First-principles data

Measurements on SiO2 (amorphous) find an ionisation energy of 9.4 eV. When an alpha-cristobalite silica(001) slab (film 10.3 angstroms in thickness) is calculated with DFT-LDA, the IP is 8.17 eV. When a Mg5SSe3Te(100) slab (Imm2) (film 6.4 angstroms in thickness) is calculated with GGA-PBE, the avg. NN distance r_NN is 2.532 angstrom, the z_max − z_min of the slab's atomic positions is 4.965 angstrom and the shortest interatomic distance d_min is 2.418 angstrom. We ran HSE06@PBE on a RbNaLi2O2(100) slab (Pmn21) (film 6.9 angstroms in thickness) and found that its IP is 4.16 eV. We ran r2SCAN+D3(BJ) on a two-dimensional crystal of gray arsenic (number of layers: 2) and found that its IP is 5.24 eV. We ran revPBE on Na2TaNbO6 (P4/mmm) (remark: doubtful) and found that its CBM effective mass is 0.41 m₀. When Cd2PI (P3m1) is calculated with GGA-PBE (remark: doubtful: it includes the strain energy of another functional's geometry), the formation energy from the elements is -0.29 eV per atom. We ran WC on a rock-salt indium nitride(001) slab (Fm-3m) (film 4.7 angstroms in thickness) and found that its density of states within about 0.2 eV of the Fermi energy is 0.156 states/eV per atom. When ordered Al0.75In0.25N (P-43m) is calculated with GGA-PBEsol, the shear modulus (VRH average) is 96.29 GPa, the VRH-averaged elastic modulus E is 245.8 GPa, the ΔE_mix vs. F-43m InN and F-43m AlN is 48.86 meV atom⁻¹, the ν_H is 0.276, the empirical-model Hv is 14.54 GPa and the polycrystalline longitudinal elastic wave velocity v_l is 8.307 km s⁻¹.